DFT results

| formula | space group | system | theory | remark | result | measured |
|---|---|---|---|---|---|---|
| SnTi3O8 | Immm, No. 71 | - | GGA-PBEsol | doubtful: the cell and its end members may not have kept one structure | energy of mixing ΔE_mix (reference states: TiO2 and SnO2, both in space group P42/mnm) 28.54 meV per atom | - |
| In4SbBi3 | P-43m, No. 215 | - | AM05 | without LO-TO splitting | top zone-centre optical mode 159 cm⁻¹ | - |
| PtLa2Ba | R3m, No. 160 | - | r²SCAN | - | near-Fermi-level density of states (DOS, window half-width ≈ 0.2 eV) 1.301 states/eV per atom; average Fermi velocity 1.736 10⁵ m/s | - |
| BeHg2ZnTe4 | R3m | +2.4% biaxial strain in the (10-10) plane | HSE | - | calculated band-gap energy 0.58 eV | - |
| Cs2PbF2Cl2 | I4/mmm | - | HSE | - | softest optical mode frequency at q = 0 (negative if unstable) -54.40 cm⁻¹ | - |
| GeSi5C5Sn | P3m1, No. 156 | (0001) in-plane biaxial strain of +1.6% | r²SCAN | - | lattice strain perpendicular to the (0001) planes -0.643 % | - |
| δ-Al3Pd2 | P-3m1, No. 164 | - | r²SCAN+SOC | - | volume per atom 15.9 A^3/atom | - |
| CuAgGa2Br8 | C2 | at 3 GPa | PET-OMAD-S (machine-learned potential) | - | volume per atom 25.5 A^3/atom | - |
| BiCdCaNa | F-43m, No. 216 | - | r²SCAN | - | volume per atom 28.3 A^3/atom | - |
| Mg2Mn2S3Se | R3m | - | GGA-PBEsol | not the ground state | Voigt–Reuss–Hill shear modulus 15.44 GPa; Young's modulus (Voigt–Reuss–Hill average) 42.63 GPa; c11 86.64 GPa; c12 50.09 GPa; c13 43.39 GPa; c33 87.83 GPa | - |
| ordered BeAs0.5P3.5 | P1, No. 1 | - | evGW0@r²SCAN | doubtful: the step to a band edge, which was taken from another method's bands, may not hold here | calculated direct gap Eg,dir 0.534 eV | - |
| Ba2SrCaTe4 | Cmmm | - | GGA-PBEsol | - | harmonic average of the effective mass of holes over crystal directions 0.324 m₀; Voigt–Reuss–Hill shear modulus 19.80 GPa; Young's modulus (Voigt–Reuss–Hill average) 49.87 GPa; maximum zone-centre vibrational frequency of the computational cell 154.8 cm⁻¹; energy of mixing ΔE_mix (reference states: Ba3CaTe4 and Sr3CaTe4, both in space group Cmmm) 27.4 meV per atom; Poisson's ratio (Voigt–Reuss–Hill average) 0.259 | - |
| VNbCuO6 | P1, No. 1 | - | MACE-MPA-0 (machine-learned potential) | - | volume per atom 14.2 A^3/atom | - |
| BeZnSeTe | R3m | - | r²SCAN | - | volume per atom 22.9 A^3/atom | - |
| Ni6In2C | Fm-3m | - | revTPSS | - | ΔHf -0.15 eV/atom | - |
| NiYP | P6_3/mmc, No. 194 | - | mBEEF | - | near-Fermi-level density of states (DOS, window half-width ≈ 0.2 eV) 0.470 states/eV per atom | - |
| Sc3AlO6 | R-3 | - | r²SCAN | - | static k value 13.2 | - |
| β-brass (CuZn) | Pm-3m, No. 221 | - | GGA-PBEsol | - | calculated band-gap energy 0.00 eV | band gap 0 eV (metallic, no gap) |
| Sn3MoS6Se2 | C2/m, No. 12 | - | r²SCAN+SOC | doubtful: it includes the strain energy of another functional's geometry | ΔHf -0.44 eV/atom | - |
| Ga3SbN3As | P3m1 | - | r²SCAN-L | - | volume per atom 16.0 A^3/atom | - |
| ZrHfCo4Si4 | Cmmm, No. 65 | - | HSE | - | calculated band-gap energy 0.00 eV | - |
| Zr2S2SeTe | P3m1, No. 156 | (0001)-plane biaxial strain: +1.5%, cell clamped out of plane | r²SCAN+D3(BJ) | - | near-Fermi-level density of states (DOS, window half-width ≈ 0.2 eV) 0.221 states/eV per atom; ΔE vs. the undeformed cell 4.226 meV per atom; average of the two in-plane principal stresses (tension taken as positive) 1.874 GPa | - |
| Ga2PN | P4/mmm | -2.4% biaxial strain in the (001) plane | LAK | - | volume per atom 13.2 A^3/atom | - |
| FeSbO4 | Cmmm, No. 65 | - | SevenNet-l3i5 (machine-learned potential) | - | volume per atom 11.5 A^3/atom | - |